Computed values

At the HSE06 level, AgInAu (R-3m, #166) shows a density of states within about 0.2 eV of the Fermi level of 0.313 states/eV per atom.